DFT results

compound & space group & measured & method & result \\
\hline
scandium(III) sulfide & No. 12 & Sc2S3 (Fddd): formation enthalpy -1171.5 kJ/mol, or -2.4284 eV/atom (298 K) & MACE-MPA-0+D3(BJ) (machine-learned potential) & E$_{f}$ -2.01 eV/atom \\
ZnCd$_{3}$As$_{4}$P$_{4}$ & No. 1 & - & HSE06 & V/N 22.9 Å^3/atom \\